Simulation summary

Within LDA, As1 Ga1 In5 P1 Sb4 (space group Cm, No. 8) (remark: doubtful: it includes the strain energy of another functional's geometry) is found to have a formation energy from the elements of -0.10 eV per atom.
InAl2As2Sb (space group Pm) was studied in HSE06, where its formation energy from the elements equals -0.40 eV per atom.